Calculated properties

With RPBE//rev-vdW-DF2, we obtain for N2 on CH2CHCHCH2-precovered Ru(0001) (2.0 CH2CHCHCH2/nm²) (surface cell area 1.02 nm²) (remark: the same calculation in rev-vdW-DF2 missed its lab check on clean surfaces) an adsorption energy (negative if bound) of -0.34 eV and a change in adsorption energy from the clean surface (positive if weaker) of -0.03 eV.
With HISS, we obtain for an O vacancy with added 2 H near the interface of amorphous ZrO2 on amorphous Al2O3 (0.1 Å into the amorphous Al2O3 from interface 1) (remark: one site in one model; a metastable level in HSE06; the same calculation in HSE06 missed its lab check) a transition level above valence band of amorphous ZrO2 (+1/0) of 3.57 eV.
With r²SCAN, we obtain for an In atom (bonded to 5 O; to 6 O without the defect; 2.44 Å from the defect) at an O vacancy (charge 0; the missing O was bonded to 2 In and 2 Zn; nearest metals Zn at 1.6 Å, In at 1.9 Å, In at 2.4 Å, Zn at 2.6 Å and Ga at 3.3 Å) in a-In–Ga–Zn–O with cation ratio In:Ga:Zn = 1:1:2 (remark: such values missed their lab check, which had only other elements; a learned potential made the glass) a quadrupole coupling C_Q of ¹¹⁵In of 141 MHz and a field-gradient asymmetry η of 0.26.
With PBEsol on HSE06 geometries, we obtain for the point defect Rh_Ga in monoclinic Ga2O3 (charge +1, spin 1/2, on the Ga site with 6 O at a mean 2.00 Å, about Cs symmetry, nucleus: Ga with 4 O at 1.82 to 1.88 Å, 3.36 Å from the atom with the most spin, mean of 2 alike) (remark: the isotropic part lacks core polarization) an isotropic ⁶⁹Ga hyperfine coupling a of -19.2 MHz and an axial ⁶⁹Ga hyperfine coupling b (A∥ = a + 2b) of -0.62 MHz.
Calculations on SiH2Cl2/N(CH3)2-covered tetragonal WSi2(112) (Si-terminated, 4.0 N(CH3)2/nm²) (surface cell area 1.24 nm²) with optB88-vdW//rev-vdW-DF2 (remark: the same calculation in rev-vdW-DF2 missed its lab check on clean surfaces) yield an adsorption energy (negative if bound) of -0.46 eV and a change in adsorption energy from the clean surface (positive if weaker) of 0.00 eV.
Calculations on the etch step *YF3 + *O + HF(g) + H2O(g) → *YF3-F + *O-H + H2O(g) (HF splitting its H-F bond over YF3 and O, with H2O as the proton's relay) on fluorinated bixbyite Y2O3(111), with 9.3 F per nm² (1.94 nm² cell) with RPBE//r²SCAN+rVV10 (remark: not checked against measurements; a better way to the gas may need less; the surface has many forms, and lower ones may exist) yield an overall barrier (largest rise from any state to a later one, desorption included) of 1.26 eV.
With RPBE ΔSCF on r²SCAN+rVV10 geometries, we obtain for a P atom (bonded to 3 Cl, and to Ti of the surface) of intact adsorbed PCl3 on clean (001)-oriented C54 TiSi2 surface (coverage 0.64 × 10¹⁴ cm⁻²) (remark: not checked against measurements; the thin slab distorts; the surface is metastable, as it has a lower form; at best metastable, as a reacted form is lower) a core-level P 2p3/2 binding-energy shift (relative to P bonded to 3 Cl in gaseous PCl3, after adding the adsorbate-free surface's work function) of -4.15 eV.
Calculations on N substituting for O near the a-Al2O3/a-InGa3Zn2O8 interface (z = 0.2 Å into amorphous InGa3Zn2O8, with z = 0 at interface 1) with HISS (remark: one site in one model; the glass itself may hold the carrier; includes a wider rearrangement of the stack; the same calculation in HSE06 missed its lab check) yield a transition level above valence band of amorphous InGa3Zn2O8 (+2/0) of 2.84 eV.